K2HgTe2 (C2/m), (001) surface, 8.4 Å film; HISS (remark: doubtful: it includes the strain energy of another functional's geometry); surface energy: 0.06 J/m2